When Cr₃Si (space group Pm3̄n, no. 223) (-3.6% biaxial (111) strain at constant perpendicular cell length) is calculated with LAK, the calculated band gap is 0.00 eV. As measured, unstrained Cr3Si (A15, Pm-3n) has a band gap of 0 eV (metallic, no gap). When RuTiCN (space group P63mc) is calculated with vdW-DF-cx, the average DOS within approximately ±0.2 eV of the Fermi level is 0.439 states/eV per atom.